DFT results

r²SCAN run on AlN, layered hexagonal, buckling suppressed by constraint, Si dopant on 6.25% and compensating V_cation on 2.08% of cation sites, stress-free, Al44Si3N48 SQS supercell, one configuration (remark: not checked against measurements) finished: lattice constant a = 3.278 Å, lattice constant c = 4.143 Å
LAK on r2SCAN geometries run on amorphous In-Ga-Zn oxide (In:Ga:Zn = 2:2:1), Zn atom (bonded to 4 O; 3.21 Å from the defect) at interstitial H (charge -1; as H on metal; nearest metals In at 1.7 Å, Ga at 2.5 Å, Ga at 2.6 Å, Zn at 3.2 Å and Ga at 3.3 Å) (remark: such values missed their lab check; a learned potential made the glass; usually not the lowest form at this charge; includes a lasting rearrangement of the glass) finished: quadrupole coupling C_Q of ⁶⁷Zn = 26.2 MHz
DLPNO-CCSD(T)/CBS//B3LYP-D4 plus ωB97M-V/SMD solvation run on aqueous cleavage of the Si-O bond of Si(OH)2-O in the ring Si(OH)2O(SiH2O) (a cluster model of strained SiO2) by acid hydrolysis with H3O⁺, 3 added explicit waters, c(etchant) = 1 mol/L, along the associative path (remark: this method missed its lab check; probably too high, as the hydronium must stay beside the bond) finished: Gibbs energy of the reactant complex relative to the separated reactants (25 °C) = 34.1 kJ/mol, Gibbs energy of the first transition state relative to the separated reactants (Si-O forms, 25 °C) = 51.1 kJ/mol, Gibbs energy of the first intermediate relative to the separated reactants (adduct, 25 °C) = 44.3 kJ/mol, Gibbs energy of the second transition state relative to the separated reactants (H transfer, 25 °C) = 46.3 kJ/mol, Gibbs energy of the second intermediate relative to the separated reactants (adduct, 25 °C) = 42.5 kJ/mol, Gibbs energy of the third transition state relative to the separated reactants (Si-O breaks and 3 H transfers, 25 °C) = 54.5 kJ/mol
rev-vdW-DF2//r2SCAN+rVV10 run on Nb(110) whose terrace holds 3.3 Cl atoms per nm², etch step *NbCl4 + *Cl → NbCl5(g) (the Nb is an adatom, and takes Cl from the terrace), 1.23 nm² slab cell (remark: not checked against measurements) finished: reaction energy (to the separated products) = 6.50 eV
ωB97M-V//PBE0-D3(BJ) run on gas-phase reaction Mo(NEt2)4 → Mo(NHEt)(NEt2)3 + C2H4 (remark: not checked against measurements) finished: reaction enthalpy at 298 K = 80.7 kJ/mol, Gibbs energy of reaction at 298 K and 1 bar = 26 kJ/mol, Gibbs energy of reaction at 500 K and 1 bar = -12 kJ/mol, Gibbs energy of reaction at 700 K and 1 bar = -51 kJ/mol
r2SCAN on r2SCAN+rVV10 geometries run on HfO2(-111) (monoclinic, hydroxylated, 2.3 terminal OH + 2.3 bridging OH + 2.3 H2O per nm²), C atom (in CHO2; bonded to H and 2 O) of reacted HCOOH (split into CHO2 (on Hf) and H (on O)), surface coverage 0.76 nm⁻² (remark: other products may be lower; less sure, as electrons probably drifted into a level that the hole pulls down) finished: Bader charge of C (with the core hole, counting its charge) = 0.52 e, adsorbate's gain of Bader electrons with the core hole (which overstates the charge transfer) = 0.28
ωB97M-V//ωB97X-D3(BJ) run on gaseous IrCp(CO)(NCMe), name: (acetonitrile)(carbonyl)(cyclopentadienyl)iridium (remark: not checked against measurements) finished: vertical ionization energy = 6.12 eV, adiabatic ionization energy = 5.94 eV, adiabatic electron affinity (the anion is in loosely held pieces) = 0.51 eV, anion vertical detachment energy (the anion is in loosely held pieces) = 2.21 eV
PBEsol run on W (wolfram) finished: lattice constant a = 3.1544 Å; vs measured: a = 3.158 Å (bcc, 293 K)
r2SCAN+rVV10 run on clean α-Al2O3(0001) surface, I atom (bonded to Hf) of intact adsorbed HfI4, surface coverage 0.73 nm⁻² (remark: at best metastable, as a reacted form is lower) finished: bond length I-Hf = 2.89 Å, height above the adsorbate-free surface's top heavy atom = 2.9 Å
detailed balance with unit sticking on rev-vdW-DF2 run on atomic I adsorbed on Ni/Si-terminated NiSi(010) (axes b < a < c) (remark: this method missed its lab check on binding energies) finished: log10 of the desorption rate constant in s⁻¹ (200 °C) = -14.5, log10 of the desorption rate constant in s⁻¹ (300 °C) = -9.6, log10 of the desorption rate constant in s⁻¹ (400 °C) = -6.1
PBEsol run on Pt2Si (diplatinum silicide) (No. 139), migration of a lattice Si atom into a neighboring V_Si site, d = 4.08 Å, Δ(x, y, z) = (-0.5, 0.5, -0.5) in fractional coordinates (remark: not checked against measurements; the jump passes through an intermediate minimum) finished: energy barrier = 3.90 eV
a collision-limit estimate on CCSD(T)//PBE0-D3(BJ) run on gas-phase reaction Zr(NMe2)3(OEt) → Zr(NMe2)3 + OEt (remark: not checked against measurements) finished: log10 of an upper bound on the high-pressure rate constant in s⁻¹ (200 °C) = -35.0, log10 of an upper bound on the high-pressure rate constant in s⁻¹ (300 °C) = -25.5, log10 of an upper bound on the high-pressure rate constant in s⁻¹ (400 °C) = -18.9